{"compound": "SiI(ads) on the mixed Ni–Si termination of NiSi(010) (unit cell edges b < a < c)", "method": "r²SCAN+rVV10//rev-vdW-DF2", "remark": "the same calculation in rev-vdW-DF2 missed its lab check", "E_form (ref. SiH₄(g), HI(g), H₂(g)) [eV]": -1.97}
{"compound": "CCHCHCCHO adsorbed on Rh(211)", "method": "RPBE//rev-vdW-DF2", "remark": "the same calculation in rev-vdW-DF2 missed its lab check", "E_form (ref. CH₄(g), H₂O(g), H₂(g)) [eV]": 6.99}
{"compound": "Cl on O's site in amorphous InGaZnO4 of low density (5.53 g/cm³)", "system": "at an O site originally bonded to Ga at 1.86 Å, Zn at 1.94 Å, In at 2.32 Å, In at 2.40 Å, Fermi level at the conduction band minimum, against ½Cl2 and ½O2", "method": "HSE06 (relaxed in HSE06)", "remark": "a learned potential made the glass; not checked against measurements; one site in one model; the ion has left its site, so it's more like an interstitial near a neutral vacancy; includes a lasting rearrangement of the glass", "energy of formation for charge state -1 [eV]": 2.50}
{"compound": "CH2NH2 adsorbed on Ru(10-11)", "method": "optB88-vdW//rev-vdW-DF2", "remark": "the same calculation in rev-vdW-DF2 missed its lab check", "E_form (ref. CH₄(g), NH₃(g), H₂(g)) [eV]": -0.03}